GeS2 [Fdd2], V substituting for Ge (site 1 of 2), 1 in 12 by DFT-LDA (remark: doubtful: it includes the strain energy of another functional's geometry) => substitution energy E_sub -0.42 eV
Al3N5Sc2 [Imm2], S_N center (next to 4 Al), substitution level 1/25 by MACE-MPA-0 (machine-learned potential) => substitution energy E_sub 0.84 eV
Zr2TiIn [P4/mmm], Ta substituting for Zr, 1 in 16 by r2SCAN+SOC => substitution energy E_sub 0.63 eV
AlAsCdSe [R3m], Hg_Al center, substitution level 1/7 by vdW-DF-cx (remark: doubtful: it includes the strain energy of another functional's geometry) => substitution energy E_sub 2.13 eV
CGaV3 [Cmcm], B_C center, substitution level 1/6 by optPBE-vdW (remark: doubtful: it includes the strain energy of another functional's geometry) => substitution energy E_sub 0.89 eV
B2Ta3 [P4/mbm], Sc_Ta center (12-fold site), substitution level 1/18 by SCAN (remark: doubtful: it includes the strain energy of another functional's geometry) => substitution energy E_sub 1.30 eV
Bi3CuHf2 [P-4m2], Hg_Cu center, substitution level 1/4 by PET-OMAD-S (machine-learned potential) => substitution energy E_sub -0.31 eV
B2HfNi2 [I4/mmm], Zr_Hf center, substitution level 1/5 by HSE06 hybrid DFT => substitution energy E_sub -0.01 eV
GeS4SeSn4 [Cm], In_Sn center (site 1 of 4), substitution level 1/12 by PET-OMat-S (machine-learned potential) (remark: doubtful) => substitution energy E_sub 0.04 eV
Ca3Ga9Pt2 [C2/m], Mg_Ca center (16-fold site), substitution level 1/6 by MACE-MPA-0 (machine-learned potential) => substitution energy E_sub 1.67 eV
MgNZr3 [Pm-3m], Bi_Zr center, substitution level 1/24 by DFT (PBEsol) => substitution energy E_sub 2.91 eV
AgCd2GaSe4 [Pm], Ge_Ga center, substitution level 1/4 by vdW-DF3-opt1 (remark: doubtful: it includes the strain energy of another functional's geometry) => substitution energy E_sub 0.80 eV